First-principles data

| Compound | Space group | Functional | Plasma energy ħω_p [eV] | Root mean square (RMS) electron velocity on the Fermi surface [×10⁵ m/s] | Bulk resistivity × electron mean free path [×10⁻¹⁶ Ω m²] | Lowest free-carrier plasma energy [eV] | Drude plasma energy (maximum over directions) [eV] | Resistivity scaling figure of merit ρλ for the best axis [×10⁻¹⁶ Ω m²] |
|---|---|---|---|---|---|---|---|---|
| rhombohedral BiIn4SnS8 | R3m | r2SCAN+rVV10 | 2.13 | 5.14 | 57.1 | 1.75 | 2.74 | 37.6 |
| trigonal Ta3MoMn8 | P3m1 | r²SCAN | 1.52 | 1.36 | 31.6 | 1.37 | 1.76 | 24.3 |
| orthorhombic Ca2IrB10 | Pbam | r²SCAN | 2.97 | 4.63 | 27.9 | 2.32 | 3.88 | 17.2 |
| tetragonal CaPt3P | P4mm | r²SCAN | 5.00 | 5.62 | 12.6 | 4.29 | 6.17 | 8.69 |
| monoclinic VNi6Rh2 | C2/m | r²SCAN | 3.97 | 2.94 | 10.3 | 3.47 | 4.31 | 9.12 |
| tetragonal CoPt | I41/amd | r²SCAN | 6.02 | 5.21 | 8.21 | 5.79 | 6.45 | 7.12 |
| tetragonal Mn2RuSn | I-4m2 | r²SCAN | 3.37 | 4.47 | 21.1 | 3.24 | 3.62 | 17.8 |
| rhombohedral La2YCu2Al7 | R-3m | r²SCAN | 3.48 | 4.81 | 22.0 | 3.02 | 3.69 | 19.7 |